Computed values

formula & space group & method & calculated band gap [eV] \\
\hline
AsNi$_{5}$V & P4/mmm, No. 123 & LDA & 0.00 \\